formula & system & method & remark & result \\
\hline
reaction Ru(cymene)(tmm)* → Ru(cyclo[C(CH(CH3)2)CHCHC(CH2)CHCH])(tmm)* + H* on Ru(0001) precovered with 7.5 NH per nm² & 1.59 nm² cell, cymene: p-cymene, tmm: trimethylenemethane & harmonic transition-state theory on RPBE//rev-vdW-DF2 & the layer has a lower arrangement that the search missed; may be too fast, as any rise to the separated fragments isn't counted; the reactant is unbound in this method, so this means little & log10 of the forward rate constant in s⁻¹ (200 °C) -13.0; log10 of the forward rate constant in s⁻¹ (300 °C) -8.6; log10 of the forward rate constant in s⁻¹ (400 °C) -5.5 \\
amorphous 2:1:2 indium-gallium-zinc oxide & In atom (bonded to 4 O; to 5 O without the defect; 2.60 Å from the defect) at an O vacancy (charge +2; the missing O was bonded to 2 In, 1 Ga and 1 Zn; nearest metals Zn at 2.0 Å, Ga at 2.5 Å, In at 2.6 Å, In at 2.7 Å and Ga at 2.8 Å) & DFT-r2SCAN & such values missed their lab check, which had only other elements; a learned potential made the glass & quadrupole coupling C_Q of ¹¹⁵In 215 MHz; field-gradient asymmetry η 0.55 \\
amorphous In-Zn mixed oxide with a molar In-to-Zn ratio of 2:1 & O atom (bonded to 3 In and 1 Zn; to 2 In and 1 Zn without the defect; 2.72 Å from the defect) at interstitial H (charge -1; as H on metal; nearest metals Zn at 1.6 Å, Zn at 1.7 Å, In at 2.9 Å, In at 3.3 Å and Zn at 3.6 Å) & LAK on r2SCAN geometries & such values missed their lab check; a learned potential made the glass; usually not the lowest form at this charge; includes a lasting rearrangement of the glass & quadrupole coupling C_Q of ¹⁷O -3.08 MHz \\
Pt(111)/w-AlN(0001)/Pt(111) capacitor in short circuit & 8 cation planes thick, fcc Pt strained to fit the film, abrupt single-domain model, with 1/3 H added for each outermost cation at its top interface, at the top electrode & PBEsol on r2SCAN+rVV10 geometries & the same calculation in r2SCAN+rVV10 missed its lab check; an electrode reconstructed; includes any change in the interface's bonding & change in the electron barrier on polarization switching (pointing away from the electrode minus toward it) 0.02 eV \\